DFT results

With PBEsol, we obtain for Co3Au3Sn2 (P-6m2, hexagonal) (+3% (0001) biaxial strain, out-of-plane dimension fixed) an average nearest-neighbor distance of 2.718 angstrom, a shortest bond length from Sn to its first coordination sphere of 2.645 angstrom and a longest Sn–neighbour distance in the first coordination sphere of 2.989 angstrom.
With PBE, we obtain for InAl3NAs3 (Cm, monoclinic) a formation energy from the elements of -0.27 eV/atom.
Calculations on Na3NbO8 (I-42m) with PET-OMAD-S (machine-learned potential) yield a volume per atom of 12.3 Å3/atom.
Calculations on AlBN2 (P-4m2, tetragonal) (applied [100]–[001] shear of +1.2%) with PBEsol yield an ε_s of 10.3.
Calculations on PbSi4CGe4 (R3m, rhombohedral) with rev-vdW-DF2 yield a DOS within ~0.2 eV of E_F of 0.236 states/eV per atom.
With HSE06@PBE, we obtain for 8H-ZnS (pressure: 4 GPa) a theoretical lowest direct bandgap of 3.667 eV. Experimentally, ZnS (8H, P63mc) at ambient pressure has a band gap of 3.83 eV.
Calculations on ordered Ge0.375Si0.625 (Cmm2, orthorhombic) with GW (G0W0 from PBEsol) yield a theoretical lowest direct bandgap of 0.743 eV.
With LAK, we obtain for Cr3MnSi4 (R3, rhombohedral) (biaxial ε_∥ = -0.8%, (0001) plane) (remark: doubtful) a largest on-site spin moment of 2.075 μ_B.